First-principles data

1. tetragonal ordered Ga0.5Al0.5N(1 0 0) surface in P-4m2, slab thickness = 4.7 Å: DFT-LDA electron affinity (EA) 4.27 eV
2. monoclinic Sc2Sb2SeTe5(0 1 0) surface in Cm, slab thickness = 6.0 Å: HSE electron affinity (EA) 4.35 eV
3. orthorhombic silver oxide (Ag2O3) in Fdd2, (0 1 0) facet, slab thickness = 6.5 Å: PBE+D3 electron affinity (EA) 6.81 eV
4. monoclinic Bi3SbTe6 in Pm, nanosheet, 2L: PBEsol+D3 electron affinity (EA) 4.56 eV
5. chalcopyrite CuGaSe2(1 1 0) surface in I-42d, slab thickness = 4.0 Å: GGA-PBE electron affinity (EA) 3.77 eV; vs measured: CuGaSe2 (I-42d): electron affinity = 4 eV
6. Sr2InPO6 in Fm-3m, (110) surface, 10.9 Å film: PBEsol+D3(BJ) electron affinity (EA) 4.98 eV
7. trigonal ordered In0.25Al0.75N(11-20) surface in P3m1, slab thickness = 8.0 Å: r²SCAN electron affinity (EA) 3.70 eV
8. rhombohedral gallium aluminum oxide (GaAlO3) in R3c, (11-20) facet, slab thickness = 9.8 Å: HSE06@PBE electron affinity (EA) 4.43 eV
9. BiTaO4 in I41/amd, (110) surface, 8.0 Å film: revPBE electron affinity (EA) 4.17 eV
10. ZnSnSb2 in I-42d, (110) surface, 4.4 Å film: GGA-PBEsol electron affinity (EA) 4.32 eV
11. baddeleyite-type HfO2(0 0 1) surface, slab thickness = 7.8 Å: PW91 electron affinity (EA) 2.81 eV; vs measured: HfO2 (phase not stated): electron affinity = 2.5 eV
12. gamma-GaSe in R3m, nanosheet, 1 ML: r²SCAN+D3(BJ) electron affinity (EA) 3.50 eV; vs measured: GaSe (phase not stated): electron affinity = 3.35 eV